DFT results

Q: What does AMSET (on r²SCAN's bands) give for In3Te4Br (Cc)?
A: The mobility of electrons in the cell is 69.1 cm²/(V s) and the mobility of holes in the cell is 24.6 cm²/(V s).

Q: What does r²SCAN give for Ba2ZnO3 (Cmcm) (no spin)?
A: The density is 5.92 g/cm³ and the cohesive energy is 4.75 eV/atom.

Q: What does r²SCAN give for the (210) face of B27 iron monoboride?
A: The surface energy is 2.2 J/m².

Task: estimate the r²SCAN result for NbWCo2 (P21/m).
Answer: magnetic moment 0.0 μB per atom

Task: estimate the GGA-PBEsol result for the (331) surface of Heusler Pd2TiSn (Fm-3m).
Answer: surface energy 1.5 J/m²

Task: estimate the r²SCAN result for Co2Ni4Si3 (Pnma).
Answer: bulk modulus 224 GPa

Task: estimate the r²SCAN result for tetragonal Mn2B (I4/mcm).
Answer: density 7.30 g/cm³, energy above competing phases 40 meV/atom, cohesive energy 4.49 eV/atom and states at Fermi level 0.30 per eV per atom
When it is measured, the density is 7.2 g/cm³ (tetragonal, 298 K).

Q: What does r²SCAN+U give for Li2FeV(P2O7)2 (P1)?
A: The bulk modulus is 69 GPa.

Task: estimate the r²SCAN result for Ti4CoIr (I41/amd) (remark: the magnetic order is undecided).
Answer: largest atomic moment 1.41 μB, magnetisation 0.00 T, size of the spin polarisation at Fermi level 0.00 % and lead of parallel spins over the best other order -2 meV per magnetic atom

Task: estimate the r²SCAN result for Mn13Pd7Zn (Imm2).
Answer: volume 15 Å³ per atom

Q: What does r²SCAN give for Ga2Ge7 (Pmna)?
A: The magnetic moment is 0.0 μB per atom.

Q: What does HSE give for TlFeO(CO3) (Pca21)?
A: The calculated least direct gap is 3.28 eV and the density is 5.31 g/cm³.

Q: What does r²SCAN+rVV10 give for Ni2Cr2Se5 (P3)?
A: The volume is 18 Å³ per atom.

Q: What does r²SCAN give for PtAu2MoO6 (P2/c)?
A: The formation energy is -1.0 eV per atom.

Task: estimate the r²SCAN+rVV10 result for Cs5InTe4 (I222).
Answer: formation energy -1.1 eV per atom

Q: What does r²SCAN give for HfFe2Pt5 (P4/mmm)?
A: The calculated band gap is 0.0 eV.